Relaxed structures from a DFT study of a regular O atom near the interface of Al2O3 on cation-terminated In0.5Ga0.5As(001)

They can include metastable forms and reference structures, such as a clean host or a free molecule. Learned potentials proposed many of the starting structures, and made any amorphous part.

A reaction's end (Al58As48Ga28H3In28O98, charge +1), relaxed in r2SCAN:
263
Lattice="11.849 0 0 0 11.7451 0 0.4268 0.5867 31.418" pbc="T T T"
In 6.546 5.63 0.022
In 0.476 0.114 0.062
Ga 9.112 3.137 0.106
O 7.903 10.605 0.135
Ga 2.676 3.312 0.239
In 11.451 6.607 0.28
In 6.155 0.066 0.459
Ga 2.928 9.173 0.865
Ga 8.997 9.281 0.854
As 4.406 4.74 1.514
As 7.672 1.812 1.664
As 10.28 4.712 1.665
As 7.559 7.469 1.747
As 1.705 1.666 1.827
As 1.572 7.466 1.835
As 10.574 10.782 1.891
As 4.448 10.631 2.009
In 0.076 3.219 3.116
In 5.948 3.271 3.074
Ga 9.047 0.368 3.225
Ga 3.135 6.082 3.185
Ga 8.909 6.075 3.243
In 6.026 8.963 3.28
In 0.11 9.116 3.316
Ga 3.034 0.35 3.393
As 1.723 4.632 4.629
As 7.667 10.537 4.622
As 4.492 1.799 4.717
As 10.34 1.839 4.714
As 7.55 4.627 4.694
As 4.365 7.59 4.732
As 10.327 7.57 4.674
As 1.717 10.545 4.794
In 6.069 0.243 6.122
Ga 3.07 3.216 6.149
In 0.132 6.124 6.103
Ga 8.99 9.072 6.122
In 11.919 0.309 6.155
Ga 8.953 3.226 6.178
In 6.008 6.135 6.164
Ga 3.06 9.078 6.223
As 7.625 1.72 7.641
As 1.705 1.752 7.622
As 4.415 4.669 7.639
As 10.364 4.683 7.606
As 1.684 7.592 7.641
As 7.619 7.625 7.612
As 10.337 10.542 7.608
As 4.456 10.555 7.632
Ga 9.009 6.157 9.047
Ga 8.991 0.249 9.089
Ga 3.07 0.275 9.067
In 6.022 3.2 9.089
In 11.941 3.203 9.087
Ga 3.058 6.13 9.083
In 6.027 9.076 9.102
In 11.922 9.072 9.077
As 7.656 4.689 10.522
As 1.681 10.551 10.523
As 4.426 1.732 10.559
As 10.364 1.709 10.566
As 1.677 4.695 10.559
As 4.439 7.569 10.557
As 10.352 7.587 10.572
As 7.632 10.531 10.577
Ga 3.028 9.047 11.933
In 11.957 0.241 12.048
In 6.064 0.3 12.02
Ga 3.047 3.22 11.971
Ga 9.004 3.217 11.981
In 6.094 6.146 12.025
Ga 8.976 9.034 12.021
In 11.954 6.144 12.067
As 4.409 10.495 13.346
As 4.477 4.64 13.431
As 1.681 1.8 13.474
As 7.652 1.811 13.482
As 10.364 4.639 13.528
As 1.691 7.654 13.525
As 10.328 10.483 13.492
As 7.657 7.59 13.585
Ga 3.083 11.986 14.742
Ga 3.176 6.176 14.822
Ga 9.003 0.289 14.879
In 5.988 9.144 14.904
In 5.983 3.176 14.997
Ga 8.962 5.999 15.03
In 11.862 9.03 15.04
In 11.89 3.155 15.055
As 2.001 4.536 16.245
As 1.622 10.709 16.249
As 4.553 1.406 16.315
As 7.463 10.784 16.304
As 4.503 7.564 16.399
As 10.36 1.578 16.513
As 7.62 4.54 16.547
As 10.326 7.473 16.605
H 1.406 5.435 17.308
Ga 2.862 9.004 17.43
Ga 8.742 9.155 17.512
Ga 3.169 2.815 17.647
In 6.424 6.462 17.826
In 0.429 0.525 18.041
Ga 8.879 2.84 18.014
O 1.467 7.994 18.221
In 6.112 0.401 18.311
O 7.391 8.185 18.416
O 1.615 2.205 18.546
In 11.873 6.479 18.545
O 7.87 1.515 18.937
O 4.391 3.339 18.942
H 9.662 3.742 19.007
O 2.844 10.019 19.093
O 8.77 10.191 19.134
O 3.435 6.045 19.501
O 4.326 0.727 19.588
Al 1.375 9.06 19.622
O 0.675 4.751 19.713
O 5.755 10.291 19.682
Al 4.62 4.849 19.795
O 6.12 5.833 19.813
Al 7.244 9.326 19.789
O 11.506 9.352 19.876
Al 1.151 3.065 20.021
O 11.697 11.791 19.971
Al 10.208 10.693 20.151
Al 4.061 10.813 20.151
Al 4.397 2.264 20.586
O 11.687 6.987 20.592
Al 8.038 1.502 20.764
O 11.495 2.57 20.8
O 6.296 2.217 20.905
O 2.601 2.998 21.043
Al 3.124 6.828 20.98
O 2.247 8.318 20.965
O 9.612 0.537 21.117
O 7.212 8.238 21.217
Al 0.464 5.531 21.296
O 4.776 4.033 21.382
Al 6.222 6.733 21.381
Al 10.996 8.421 21.429
O 9.585 9.61 21.447
O 8.585 3.13 21.503
Al 11.461 0.909 21.657
O 3.217 10.624 21.794
Al 6.731 3.711 21.925
O 7.375 11.938 21.916
Al 10.311 3.317 21.95
O 2.137 5.679 21.97
O 4.567 6.951 21.985
O 4.321 1.209 22.167
O 10.96 4.937 22.271
O 1.292 0.953 22.386
Al 3.088 4.103 22.431
O 6.94 5.461 22.385
O 9.901 7.456 22.534
Al 8.488 8.593 22.536
Al 2.186 9.259 22.486
Al 6.008 1.098 22.614
O 0.369 9.095 22.562
Al 9.013 11.505 22.814
Al 2.898 12.104 22.837
O 10.896 11.465 23.035
O 11.045 2.313 23.22
O 6.538 2.706 23.365
Al 10.28 6.074 23.535
O 1.626 3.771 23.6
O 2.911 8.117 23.648
O 4.179 4.764 23.697
O 8.564 9.997 23.703
Al 1.089 2.077 23.801
Al 3.834 6.575 23.822
O 8.859 1.193 23.941
O 7.614 7.714 23.86
Al 11.85 10.275 23.855
Al 7.256 6.019 24.081
O 1.847 10.37 24.077
O 8.951 5.206 24.261
O 6.192 0.465 24.374
O 2.828 1.309 24.362
O 11.784 6.384 24.444
Al 7.351 1.785 24.61
Al 1.206 5.125 24.74
O 5.324 6.822 24.729
Al 10.338 1.683 24.895
Al 2.441 9.005 25.113
Al 8.198 8.956 25.125
O 12.118 1.452 25.227
Al 5.054 4.627 25.246
O 6.809 4.779 25.263
O 2.659 5.954 25.255
O 11.05 9.577 25.251
O 6.378 9.554 25.407
O 9.507 7.575 25.558
Al 8.554 4.147 25.714
Al 11.436 7.791 25.719
O 10.264 3.365 25.765
Al 3.714 1.459 25.896
Al 5.429 8.164 25.907
Al 6.095 11.232 25.856
O 4.649 3.015 25.971
O 7.854 2.524 26.076
O 1.277 8.332 26.219
O 3.763 8.759 26.228
O 9.769 0.502 26.264
O 1.062 4.305 26.311
O 4.587 11.797 26.541
O 8.617 9.704 26.718
Al 10.306 10.516 26.719
Al 0.758 1.056 26.846
O 4.557 5.355 26.903
Al 2.647 5.106 27.031
O 2.414 1.491 27.13
Al 11.437 3.673 27.089
O 11.172 6.571 27.055
Al 9.406 6.651 27.061
O 6.604 7.466 27.084
O 12.117 11.182 27.072
O 6.964 12.055 27.204
O 8.757 5.037 27.262
Al 8.481 1.272 27.367
Al 2.628 8.098 27.609
Al 4.885 3.66 27.744
O 11.563 2.075 27.866
O 1.943 6.455 27.986
Al 5.628 6.326 28.13
Al 7.654 8.829 28.053
O 3.131 3.809 28.215
O 10.846 9.45 28.22
O 4.194 7.554 28.412
O 6.078 9.703 28.45
Al 5.439 12.1 28.364
O 4.938 2.087 28.472
O 8.836 2.655 28.545
O 6.298 4.607 28.476
Al 12.134 6.207 28.456
O 8.89 7.459 28.474
Al 12.232 10.419 28.63
Al 8.043 4.212 28.728
O 11.77 4.496 28.688
O 1.981 9.525 28.694
Al 3.104 1.952 28.766
O 9.257 12.035 28.807
Al 10.564 1.42 29.226
O 3.734 11.9 29.153
Al 5.214 8.559 29.441
Al 10.016 8.471 29.471
O 8.457 9.492 29.538
O 6.212 7.11 29.747
O 11.455 7.181 29.688
O 11.761 11.779 29.724
Al 3.044 10.472 29.771
Al 8.099 11.154 29.794
O 6.544 12.024 29.835
O 1.738 2.132 29.92
Al 0.653 3.537 30.024
O 8.346 4.745 30.44
O 10.906 2.68 30.573
O 4.196 9.376 30.593
H 4.145 3.255 30.688
O 1.504 4.654 31.07
O 10.483 8.813 31.19
O 2.151 10.777 31.253

A reaction's end (Al58As48Ga28H3In28O98, charge +1), relaxed in HSE06:
263
Lattice="11.849 0 0 0 11.7451 0 0.4268 0.5867 31.418" pbc="T T T"
In 6.518 5.633 0.028
In 0.495 0.103 0.072
Ga 9.091 3.132 0.087
O 7.882 10.588 0.129
Ga 2.668 3.301 0.234
In 11.427 6.606 0.28
In 6.152 0.049 0.465
Ga 2.928 9.162 0.847
Ga 8.977 9.268 0.844
As 4.407 4.721 1.521
As 7.662 1.802 1.662
As 10.274 4.7 1.659
As 1.699 1.662 1.831
As 1.559 7.463 1.826
As 7.545 7.455 1.755
As 10.569 10.765 1.88
As 4.449 10.613 2.011
In 0.066 3.212 3.115
In 5.95 3.257 3.079
Ga 9.045 0.358 3.218
Ga 3.126 6.074 3.178
Ga 8.908 6.063 3.243
In 6.021 8.951 3.288
In 0.104 9.108 3.313
Ga 3.033 0.337 3.393
As 1.712 4.624 4.625
As 7.661 10.528 4.622
As 4.494 1.787 4.717
As 10.341 1.826 4.712
As 7.544 4.616 4.695
As 4.363 7.576 4.732
As 10.329 7.561 4.673
As 1.708 10.536 4.792
In 6.067 0.234 6.121
Ga 3.065 3.207 6.147
In 0.129 6.114 6.102
Ga 8.987 9.063 6.122
In 11.916 0.299 6.155
Ga 8.951 3.214 6.178
In 6.004 6.124 6.163
Ga 3.055 9.066 6.221
As 1.697 1.742 7.622
As 7.618 1.71 7.642
As 4.416 4.659 7.638
As 10.365 4.673 7.606
As 1.677 7.58 7.641
As 7.611 7.614 7.611
As 4.457 10.543 7.629
As 10.339 10.533 7.608
Ga 9.005 6.147 9.047
Ga 8.988 0.239 9.09
Ga 3.068 0.264 9.065
In 6.019 3.19 9.087
In 11.938 3.195 9.087
Ga 3.057 6.121 9.085
In 6.025 9.067 9.101
In 11.92 9.061 9.074
As 7.648 4.679 10.521
As 1.677 10.538 10.521
As 4.428 1.721 10.557
As 10.366 1.7 10.567
As 1.671 4.685 10.56
As 4.442 7.561 10.56
As 10.354 7.58 10.571
As 7.625 10.521 10.578
Ga 3.028 9.039 11.937
In 11.956 0.228 12.042
In 6.061 0.29 12.02
Ga 3.046 3.208 11.97
Ga 9 3.208 11.981
In 6.094 6.137 12.025
Ga 8.974 9.025 12.023
In 11.953 6.139 12.063
As 4.479 4.632 13.43
As 4.412 10.489 13.352
As 1.679 1.78 13.468
As 7.644 1.8 13.484
As 10.366 4.635 13.522
As 1.684 7.647 13.528
As 10.331 10.476 13.492
As 7.653 7.58 13.587
Ga 3.174 6.166 14.823
Ga 3.084 11.977 14.755
Ga 9 0.279 14.881
In 5.988 9.136 14.904
In 11.892 3.144 15.03
In 5.982 3.172 14.995
Ga 8.965 5.992 15.033
In 11.866 9.032 15.041
As 1.993 4.514 16.232
As 4.56 1.409 16.324
As 1.614 10.708 16.265
As 7.459 10.771 16.309
As 4.504 7.559 16.398
As 10.359 1.588 16.502
As 7.612 4.54 16.547
As 10.337 7.468 16.607
H 1.345 5.405 17.268
Ga 2.863 9 17.44
Ga 8.741 9.141 17.517
Ga 3.166 2.812 17.662
In 6.418 6.458 17.832
In 0.412 0.543 18.035
Ga 8.867 2.835 18.016
O 1.47 7.995 18.236
In 6.117 0.393 18.312
O 7.389 8.176 18.419
O 1.609 2.207 18.555
In 11.876 6.491 18.556
O 7.861 1.51 18.944
O 4.384 3.341 18.956
H 9.653 3.741 19.008
O 2.86 10.011 19.101
O 8.78 10.172 19.136
O 3.433 6.042 19.517
O 4.346 0.725 19.594
Al 1.388 9.062 19.634
O 0.665 4.753 19.716
O 5.768 10.293 19.684
Al 4.613 4.846 19.812
O 6.111 5.832 19.813
Al 7.249 9.317 19.789
O 11.527 9.359 19.898
Al 1.152 3.071 20.029
O 11.678 11.799 19.953
Al 10.211 10.686 20.158
Al 4.073 10.814 20.157
Al 4.405 2.265 20.595
O 11.682 6.985 20.593
Al 8.04 1.502 20.771
O 11.499 2.57 20.809
O 6.301 2.223 20.912
Al 3.123 6.825 20.993
O 2.256 8.319 20.973
O 9.611 0.531 21.121
O 2.602 3.004 21.05
O 7.212 8.23 21.217
Al 0.458 5.531 21.299
O 4.777 4.029 21.393
Al 6.221 6.726 21.381
Al 11.005 8.42 21.437
O 9.588 9.595 21.442
O 8.591 3.127 21.504
Al 11.461 0.905 21.653
O 3.219 10.63 21.795
Al 6.737 3.707 21.932
O 7.381 11.948 21.926
Al 10.315 3.313 21.956
O 2.13 5.679 21.975
O 4.57 6.946 21.989
O 4.329 1.206 22.17
O 10.958 4.936 22.276
O 1.292 0.955 22.387
Al 3.085 4.108 22.436
O 6.946 5.457 22.383
O 9.905 7.453 22.536
Al 8.492 8.586 22.534
Al 2.192 9.264 22.49
Al 6.015 1.102 22.622
O 0.377 9.085 22.57
Al 9.021 11.504 22.814
Al 2.9 12.112 22.835
O 10.906 11.455 23.019
O 11.047 2.314 23.227
O 6.553 2.702 23.367
Al 10.282 6.076 23.542
O 1.627 3.772 23.605
O 2.918 8.119 23.644
O 4.176 4.774 23.698
O 8.569 9.992 23.692
Al 1.084 2.079 23.798
Al 3.837 6.579 23.825
O 8.878 1.181 23.948
O 7.614 7.714 23.86
Al 11.856 10.272 23.85
Al 7.267 6.016 24.078
O 1.85 10.365 24.073
O 8.953 5.21 24.267
O 6.206 0.468 24.381
O 2.828 1.308 24.363
O 11.785 6.384 24.449
Al 7.371 1.78 24.604
Al 1.208 5.129 24.739
O 5.319 6.827 24.737
Al 10.338 1.697 24.913
Al 2.443 9.001 25.106
Al 8.203 8.961 25.119
O 12.118 1.467 25.23
Al 5.051 4.652 25.249
O 6.807 4.787 25.258
O 2.658 5.958 25.253
O 11.059 9.585 25.251
O 6.384 9.564 25.415
O 9.514 7.582 25.553
Al 8.552 4.156 25.724
Al 11.438 7.797 25.718
O 10.267 3.379 25.778
Al 3.717 1.477 25.896
Al 5.432 8.174 25.909
Al 6.108 11.244 25.87
O 4.638 3.039 25.972
O 7.867 2.529 26.059
O 1.281 8.337 26.213
O 3.764 8.77 26.219
O 9.776 0.517 26.282
O 1.059 4.32 26.312
O 4.604 11.827 26.546
O 8.627 9.713 26.706
Al 10.314 10.527 26.714
Al 0.761 1.07 26.844
O 4.55 5.372 26.904
Al 2.644 5.119 27.027
O 2.416 1.501 27.128
Al 11.441 3.684 27.095
O 11.17 6.586 27.057
Al 9.406 6.667 27.058
O 6.605 7.477 27.085
O 12.121 11.198 27.068
O 6.974 12.071 27.217
O 8.744 5.061 27.261
Al 8.487 1.3 27.381
Al 2.634 8.109 27.599
Al 4.872 3.682 27.741
O 11.57 2.086 27.871
O 1.946 6.47 27.982
Al 7.664 8.846 28.044
Al 5.624 6.343 28.128
O 3.123 3.824 28.211
O 10.858 9.465 28.215
O 4.197 7.571 28.4
Al 5.443 12.139 28.365
O 4.932 2.114 28.475
O 8.785 2.688 28.533
O 6.279 4.631 28.474
Al 12.138 6.218 28.453
O 8.895 7.478 28.469
O 6.097 9.707 28.453
Al 0.4 10.425 28.616
Al 8.019 4.238 28.727
O 11.775 4.508 28.688
O 1.995 9.543 28.679
Al 3.102 1.969 28.763
O 9.262 12.075 28.832
O 3.743 11.918 29.146
Al 10.61 1.398 29.238
Al 5.221 8.568 29.429
Al 10.023 8.485 29.46
O 8.477 9.52 29.515
O 11.471 7.198 29.685
O 11.787 11.773 29.725
O 6.198 7.112 29.755
Al 3.059 10.486 29.756
Al 8.093 11.171 29.785
O 6.54 12.043 29.84
O 1.734 2.135 29.917
Al 0.65 3.538 30.021
O 8.319 4.755 30.447
O 10.898 2.683 30.559
O 4.2 9.383 30.577
H 4.143 3.245 30.682
O 1.499 4.641 31.075
O 10.46 8.794 31.189
O 2.168 10.783 31.24
